{"compound": "B2 rhodium aluminide", "method": "HSEsol", "mean atomic volume [Å^3/atom]": 12.8}
{"compound": "NaYbS2", "space_group": "R-3m", "method": "BLYP", "local spin moment on Yb [μB]": 0.51}
{"compound": "Rb3Sb2Br9", "space_group": "P-3m1", "experimental value": "optical gap = 2.48 eV", "method": "HSEsol", "calculated smallest valence-to-conduction band separation at the same k-point [eV]": 2.30}
{"compound": "CaMn2O4", "space_group": "Pbcm", "method": "BEEF-vdW", "longitudinal sound speed [km s⁻¹]": 6.20, "transverse sound velocity [km s⁻¹]": 3.72, "characteristic Debye temperature Θ [K]": 535}
{"compound": "Tl4CdI6", "space_group": "P4/mnc", "method": "r²SCAN", "energy required to separate the solid into free neutral atoms [eV atom⁻¹]": 2.30}
{"compound": "CdCl2-type cobalt chloride", "space_group": "R-3m", "method": "PBEsol+U", "remark": "on the crystal relaxed again in that, with a U of 3.32 eV on Co; relaxed again to a c axis 7% longer than its ground state's", "static k value": 5.4}
{"compound": "cubic diamond (carbon)", "experimental value": "zone-centre LO phonon = 39.9 THz (diamond, degenerate LO-TO mode)", "method": "BLYP", "maximum phonon frequency at Γ with the non-analytical term correction [1/cm]": 1261}
{"compound": "KY(TeO3)2", "space_group": "Pnma", "system": "on the r2SCAN structure", "method": "HSE06 with spin-orbit coupling", "calculated bandgap energy [eV]": 4.23}